Computed values

According to HSE06, tetragonal (P42/nmc) Hf$_{0.5}$Zr$_{0.5}$O$_2$ doped with 12.5 at.% Si (cation basis) (zero stress, one Hf$_{14}$Zr$_{14}$Si$_4$O$_{64}$ special quasirandom structure (SQS)) (remark: not checked against measurements; the tetragonal cell is distorted, and is tetragonal only on average) has a calculated E$_{gap}$ (counting any defect levels) of 5.64 eV.
According to DD-PBE0 on r2SCAN+rVV10 geometries, anatase TiO$_2$:Sr,H (1 Sr replacing Ti, 2 interstitial H, 16-formula-unit cell) (most favorable arrangement found, C2 symmetry, no external stress) (remark: not checked against measurements) has a calculated E$_{gap}$ of 3.58 eV.